Calculated properties

4H-GeC in P63mc was studied in GFN1-xTB (tight binding), where its hole mass (harmonic mean over directions) equals 0.569 m_e.

Within DFT (r2SCAN), SnGe2SiO8 in Pmmn is found to have a hole mass (harmonic mean over directions) of 1.356 m_e and an energy relative to the Imm2 order of -2.735 meV/atom.

HfPtS4 in P2/m was studied in r2SCAN+D3(BJ), where its hole mass (harmonic mean over directions) equals 0.665 m_e.

A freestanding sheet of InAl₂GaSe₆ (biaxial in-plane strain ε = +1.2%) was studied in PBE+D3(BJ), where its hole mass (harmonic mean over directions) equals 0.539 m_e.

tetragonal RbKBrI in P4/mmm was studied in PBE+D3, where its hole mass (harmonic mean over directions) equals 1.469 m_e.

tetragonal Ba₄CaO₅ in I4/mmm was studied in DFT-PBE, where its hole mass (harmonic mean over directions) equals 1.097 m_e.

monoclinic YScInN₃ in Cm (+1.5% [001]/[010] shear strain) was studied in DFT (LDA), where its hole mass (harmonic mean over directions) equals 0.457 m_e.

omeiite (OsAs₂) in Pnnm (+1.5% (010) biaxial strain) was studied in DFT (r2SCAN), where its hole mass (harmonic mean over directions) equals 1.047 m_e, its energy relative to the unstrained cell equals 9.287 meV/atom and its mean in-plane stress, positive in tension equals 5.838 GPa.

Within DFT-PBE, AlGa3O6 in Cm (+2% biaxial strain in the (010) plane, other dimensions held) is found to have a hole mass (harmonic mean over directions) of 3.635 m_e.

Within DFT (LDA), tetragonal SnZnO₂ in P4mm is found to have a hole mass (harmonic mean over directions) of 0.993 m_e.

Within r2SCAN+D3(BJ), BiBr in C2/m is found to have a hole mass (harmonic mean over directions) of 0.461 m_e.

trigonal La₃ScO₆ in P3m1 was studied in DFT-PBE (remark: doubtful), where its hole mass (harmonic mean over directions) equals 4.275 m_e.

monoclinic HfZrTi₂O₈ in C2/m (under biaxial strain of +1% in the (100) plane, other dimensions fixed) was studied in DFT-PBE, where its hole mass (harmonic mean over directions) equals 1.931 m_e.

LuNbO4 in Pmc21 was studied in DFT-PBE (remark: doubtful), where its hole mass (harmonic mean over directions) equals 3.823 m_e.

Within DFT-PBEsol, NiAs-type barium monoxide in P6₃/mmc (uniaxial strain ε = -0.8% along [11̄00]) (remark: doubtful) is found to have a hole mass (harmonic mean over directions) of 0.911 m_e.

Within DFT-PBE, In2GaAlO6 in R3 (remark: doubtful) is found to have a hole mass (harmonic mean over directions) of 1.760 m_e.

SiO2 in P6222 (+2% biaxial strain in the (10-10) plane, other dimensions held) was studied in SCAN (remark: doubtful), where its hole mass (harmonic mean over directions) equals 2.718 m_e.

Within DFT-PBE, orthorhombic Hf₃Ge₃N₈ in Imm2 (remark: doubtful) is found to have a hole mass (harmonic mean over directions) of 0.835 m_e.

Within PBE+D3(BJ), trigonal SnSSe in P3m1 (+2.4% strain along [11̄00], no Poisson relaxation) (remark: doubtful) is found to have a hole mass (harmonic mean over directions) of 0.676 m_e.

Within DFT-PBEsol, tetragonal GeSi₄C₅ in I4̄m2 is found to have a hole mass (harmonic mean over directions) of 0.462 m_e.

Within DFT-PBE, 2H-gallium(III) phosphide (uniaxial strain ε = +0.8% along [112̄0]) is found to have a hole mass (harmonic mean over directions) of 0.230 m_e, an energy relative to the unstrained cell of 0.521 meV/atom and a uniaxial stress, positive in tension of 1.014 GPa. In the lab, unstrained GaP (F-43m) shows a hole mass of 0.67 m_e (300 K).

monoclinic MgCd₂HgTe₄ in Pm (uniaxial strain ε = -0.75% along [010]) was studied in DFT-PBEsol, where its hole mass (harmonic mean over directions) equals 0.154 m_e, its energy relative to the unstrained cell equals 0.260 meV/atom and its uniaxial stress, positive in tension equals -0.294 GPa.

Within DFT-PBEsol, orthorhombic InGaAl₃P₅ in Imm2 is found to have a hole mass (harmonic mean over directions) of 0.305 m_e.

Within DFT (LDA), trigonal Sn₂SSe₃ in P3̄m1 (at p = 1.5 GPa) is found to have a hole mass (harmonic mean over directions) of 0.673 m_e.

orthorhombic Ta₂O₅ (tantala) in Pmmn was studied in DFT-PBEsol, where its hole mass (harmonic mean over directions) equals 2.165 m_e.

cubic Li₆MgCl₈ in Fm3̄m was studied in DFT (LDA), where its hole mass (harmonic mean over directions) equals 1.092 m_e, its shear modulus (Hill average) equals 23.67 GPa, its Young's modulus (Hill average) equals 58.39 GPa, its elastic constant C11 equals 66.81 GPa and its elastic constant C12 equals 21.36 GPa.

A freestanding sheet of CdMgBr₄ was studied in DFT-PBE, where its hole mass (harmonic mean over directions) equals 0.932 m_e.

A sheet of H4MgCdO4 (+2% biaxial strain in its plane) was studied in DFT-PBE (remark: doubtful), where its hole mass (harmonic mean over directions) equals 1.167 m_e.

Within DFT-PBE, orthorhombic TlInSeTe in Ima2 (+1% (010) biaxial strain) is found to have a hole mass (harmonic mean over directions) of 0.340 m_e, an energy relative to the unstrained cell of 0.843 meV/atom and a mean in-plane stress, positive in tension of 0.397 GPa.

Within BLYP, rhombohedral La₂ScAlO₆ in R3̄ (-0.8% (0001) biaxial strain) (remark: doubtful) is found to have a hole mass (harmonic mean over directions) of 1.696 m_e.

ScAlN2 in C2/m (-1.6% biaxial strain in the (010) plane) was studied in vdW-DF-cx, where its hole mass (harmonic mean over directions) equals 0.423 m_e.

monoclinic zirconium dioxide in P2₁/c was studied in DFT-PBEsol (remark: doubtful), where its hole mass (harmonic mean over directions) equals 2.700 m_e.